DFT results

Within LDA, a neutral Se-site vacancy (V_Se) (site 3 of 3) in monoclinic ordered Hf0.5Zr0.5S1.25Se0.75 (Pm, #6) (24-atom supercell) (remark: doubtful: the moment doesn't fit the electron count, so bands are partly filled on this k-mesh) is found to have a total magnetic moment per cell of 1.432 μB and a maximum site-projected spin moment of 0.393 μB.